{"formula": "ordered In0.8Al0.2P", "sg": "Imm2, orthorhombic", "case": "under an applied pressure of 6 GPa", "xc": "GLLB-SC", "electron effective mass [m0]": 0.14}